DFT results

Crystal  Space group  Case  Method  Remark  Result
Rb2TiBrI5  I4mm, tetragonal  neutral antisite iodine on the bromine sublattice, 36-atom cell, from the pure elements  GGA-PBEsol  -  formation energy E_f 0.51 eV
Ba2SrCaTe4  P2/m, monoclinic  arsenic substituting for tellurium (next to 3 Ba, 2 Ca and 1 Sr), 12.5% As  GGA-PBEsol  doubtful: the moment doesn't fit the electron count, so bands are partly filled on this k-mesh  net magnetic moment of the simulation cell (spin only) 0.772 μ_B; max. atomic spin moment m_s 0.382 μ_B
Sc8P3Te3S  R-3m  neutral S interstitial, 30-atom cell, from the pure elements  SCAN+rVV10  doubtful: it includes the strain energy of another functional's geometry  formation energy E_f -4.84 eV
NaLi3PtO4  Cm, monoclinic  -  HSE06  doubtful: a missing or small moment may come from starting with too little spin, or none  calculated E_g 0.63 eV
Ti4VGa3  I4/mmm, tetragonal  aluminum substituting for gallium (8-fold site), 1 in 12  HSE06  -  calculated energy gap between occupied and unoccupied states 0.000 eV
KGaSe2(0 0 1) surface  C2/c, monoclinic  5.4 Å film  r2SCAN+rVV10  -  surface formation energy 0.41 J/m2
Ba2PdGe  R3m  -  GGA-PBEsol  -  density of states N(E) averaged over approximately E_F ± 0.2 eV 0.600 states/eV per atom; average Fermi velocity 3.297 10⁵ m/s
Ba3Au2In7  R-3m, rhombohedral  -  r²SCAN  -  calculated E_g 0.00 eV